According to PET-OMat-S (machine-learned potential), the tetragonal PdCu₃ (100) surface (space group I4/mmm) (9.2 Å thick) has a surface energy of 1.57 J/m².
At the MACE-MPA-0 (machine-learned potential) level, the rhombohedral Co₃Cu (11-20) surface (space group R-3m) (4.9 Å thick) shows a surface energy of 2.24 J/m².
At the MACE-MPA-0 (machine-learned potential) level, the (100) surface of orthorhombic In₃SbTe₂ (indium antimony telluride) (space group Immm) (4.3 Å thick) shows a surface energy of 0.18 J/m².
At the HSE level, the tetragonal AuZn₄Ga (110) surface (space group P4/mmm) (9.7 Å thick) (remark: doubtful: it includes the strain energy of another functional's geometry) shows a surface energy of 0.45 J/m².
According to vdW-DF2, the (10-10) surface of Sr2Au3Al6 (space group P-62m) (6.9 Å film) (remark: doubtful: it includes the strain energy of another functional's geometry) has a surface energy of 1.03 J/m².
According to HSE12s, the (11-20) surface of Zr2InN (space group R-3m) (6.5 Å film) (remark: doubtful: it includes the strain energy of another functional's geometry) has a surface energy of 1.71 J/m².
According to r2SCAN+D3(BJ)-ATM, the tetragonal Pt₂Pd (110) surface (space group I4/mmm) (3.9 Å thick) has a surface energy of 2.26 J/m².
At the HSE level, the tetragonal Sc₂BiO (001) surface (space group P4/nmm) (8.3 Å thick) (remark: doubtful: it includes the strain energy of another functional's geometry) shows a surface energy of 0.54 J/m².
According to SG4, the orthorhombic ScZrZn₃ (010) surface (space group Cmcm) (12.7 Å thick) (remark: doubtful: it includes the strain energy of another functional's geometry) has a surface energy of 1.32 J/m².
At the HSE level, the rhombohedral IrCo₂AgAl₄ (11-20) surface (space group R-3m) (4.2 Å thick) (remark: doubtful: it includes the strain energy of another functional's geometry) shows a surface energy of 1.73 J/m².
At the GGA-PBEsol level, the tetragonal Ti₄RuFe₃ (110) surface (space group P4/mmm) (6.3 Å thick) shows a surface energy of 2.86 J/m².
According to PET-OMAD-S (machine-learned potential), the cubic MgRh₂In (110) surface (space group Fm-3m) (8.9 Å thick) has a surface energy of 1.63 J/m².
According to SevenNet-0 (machine-learned potential), the monoclinic RbTiSe₂ (001) surface (space group C2/c) (8.3 Å thick) has a surface energy of 0.50 J/m².
According to HSE03, the (100) surface of Hf2TiCrN4 (space group I-4m2) (8.8 Å film) (remark: doubtful: it includes the strain energy of another functional's geometry) has a surface energy of 1.09 J/m².
At the PET-OMat-S (machine-learned potential) level, the rhombohedral Ru₂Ni₂Cu₃ (11-20) surface (space group R3m) (5.1 Å thick) shows a surface energy of 2.10 J/m².
At the r2SCAN+SOC level, the orthorhombic Cd₂HgS₂Se (100) surface (space group Cmc2₁) (12.6 Å thick) (remark: doubtful: it includes the strain energy of another functional's geometry) shows a surface energy of 0.40 J/m².